Computed values

At the ωB97X-D3(BJ) level, the reactant complex of the gas-phase protolysis Sb(N(CH3)2)3 + CH3OH → Sb(N(CH3)2)2(CH3O) + HN(CH3)2 (singlet) shows a H–N distance (bond formed in the reaction) of 1.87 angstrom and a H–N Mayer BO (bond made in the reaction) of 0.07.
At the ωB97X-D3(BJ) level, the product complex of the gas-phase protolysis Nb(N(CH3)2)5 + HCl → Nb(N(CH3)2)4Cl + HN(CH3)2 (singlet) shows a H–N distance (bond formed in the reaction) of 1.02 angstrom and a H–N Mayer BO (bond made in the reaction) of 0.92.
According to ωB97X-D3(BJ), the transition state of the gas-phase protolysis Ta(N(CH3)2)5 + CH3OH → Ta(N(CH3)2)4(CH3O) + HN(CH3)2 (reaction path with 2S+1 = 1) has a r(H–N) for the bond being formed of 1.42 angstrom and a BO_Mayer(H–N) of the forming bond of 0.29.
At the ωB97X-D3(BJ) level, the transition state of the gas-phase protolysis Ti(N(CH3)2)2Cl2 + HCl → Ti(N(CH3)2)Cl3 + HN(CH3)2 (reaction path with 2S+1 = 1) shows a r(H–N) for the bond being formed of 1.34 angstrom and a BO_Mayer(H–N) of the forming bond of 0.32.